DFT results

Task: estimate the r2SCAN result for monoclinic RhIr2Te5Se (space group Cm).
Answer: calculated density 9.51 g/cm3, E_compound − E_competing phases 29 meV/atom, atomization energy per atom 4.10 eV/atom and density of states at the Fermi energy 0.25 per eV per atom

Q: What does rev-vdW-DF2 give for ScSeBr (space group Pmmn)?
A: The calculated density is 4.24 g/cm3 and the E_compound − E_competing phases is 4 meV/atom.

Task: estimate the r2SCAN result for LiZnAlF6 (space group Cmmm).
Answer: calculated density 3.82 g/cm3, E_compound − E_competing phases 7 meV/atom and atomization energy per atom 4.61 eV/atom

Q: What does r²SCAN+rVV10 give for trigonal BaInSiH (space group P3m1)?
A: The calculated density is 5.07 g/cm3, the E_compound − E_competing phases is 8 meV/atom and the atomization energy per atom is 3.50 eV/atom.

Q: What does r²SCAN+rVV10 give for orthorhombic LaPt (space group Pmma)?
A: The calculated density is 11.58 g/cm3, the E_compound − E_competing phases is 115 meV/atom, the atomization energy per atom is 6.30 eV/atom and the density of states at the Fermi energy is 0.70 per eV per atom.

Q: What does r2SCAN give for trigonal LiY2CI2 (space group P-3m1)?
A: The calculated density is 5.29 g/cm3, the atomization energy per atom is 4.36 eV/atom and the density of states at the Fermi energy is 0.352 per eV per atom.

Q: What does r2SCAN give for Y2Pt (space group Pnma)?
A: The calculated density is 8.19 g/cm3, the E_compound − E_competing phases is -16 meV/atom, the atomization energy per atom is 5.64 eV/atom and the density of states at the Fermi energy is 0.94 per eV per atom.

Q: What does r²SCAN+rVV10 give for tetragonal Th2PaO5Te (space group P4/nmm)?
A: The calculated density is 9.78 g/cm3, the atomization energy per atom is 7.71 eV/atom and the density of states at the Fermi energy is 0.177 per eV per atom.

Q: What does r2SCAN give for monoclinic KCdPO4 (space group Cc)?
A: The calculated density is 3.66 g/cm3, the E_compound − E_competing phases is 21 meV/atom and the atomization energy per atom is 4.57 eV/atom.

Q: What does r²SCAN+rVV10 give for tetragonal Na5AuO2Se (space group P4/mmm)?
A: The calculated density is 3.97 g/cm3, the E_compound − E_competing phases is -2 meV/atom and the atomization energy per atom is 3.21 eV/atom.

Task: estimate the r2SCAN result for orthorhombic Sc2Pt (space group Pnma).
Answer: calculated density 7.76 g/cm3, E_compound − E_competing phases -57 meV/atom, atomization energy per atom 5.62 eV/atom and density of states at the Fermi energy 0.96 per eV per atom

Task: estimate the r²SCAN+rVV10 result for hexagonal ThIr2H2 (space group P6/mmm).
Answer: calculated density 15.64 g/cm3, E_compound − E_competing phases 46 meV/atom, atomization energy per atom 5.82 eV/atom and density of states at the Fermi energy 0.30 per eV per atom